- ALD surface step Si$_2$H$_6$* + F* → SiH$_3$SiH$_2$* + HF* on Mo(110) with 7.1 nm⁻² of preadsorbed F, slab cell with a surface area of 1.12 nm²: harmonic transition-state theory on optB88-vdW//rev-vdW-DF2 (remark: the same calculation in rev-vdW-DF2 missed its lab check on clean surfaces' barriers; the layer rearranges into a higher form than its reference, and a lower one may exist; an adsorbed state may be short-lived; an adsorbate has partly split) log10(k$_{rev}$/s⁻¹) at 300 °C, per site at unit coverages 1.5
- reaction OH* → H* + O* on Si-terminated tetragonal MoSi2(112) precovered with 14.5 O per nm², slab cell with a surface area of 1.24 nm²: harmonic transition-state theory on RPBE//rev-vdW-DF2 (remark: the surface itself rearranges; the layer has a lower arrangement that the search missed; counts from the reactant's rearranged layer; the top may be too high, as its layer is in a higher form than the reactant's; may include a further rebuilding of the surface) log10(k$_{rev}$/s⁻¹) at 300 °C, per site at unit coverages -0.9
- dissociation of adsorbed O$_3$ into adsorbed O$_2$ and O on O-precovered Ru(0001) (5.9 O atoms per nm²), slab cell with a surface area of 1.02 nm²: harmonic transition-state theory on rev-vdW-DF2 (remark: this method missed its lab check on clean surfaces' barriers; no saddle, as the path falls straight to the products; may be too fast, as any rise to the separated fragments isn't counted; a reactant or product has no intact minimum) log10(k$_{rev}$/s⁻¹) at 300 °C, per site at unit coverages -7.9
- reaction TiCl4* + SiH3* → TiCl3* + SiH3Cl* on Si-terminated C49-TiSi2(021) (axes a < c < b): harmonic transition-state theory on optB88-vdW//rev-vdW-DF2 (remark: the same calculation in rev-vdW-DF2 missed its lab check on barriers; the surface itself rearranges; DFT didn't follow the whole path) log10(k$_{rev}$/s⁻¹) at 300 °C, per site at unit coverages 5.1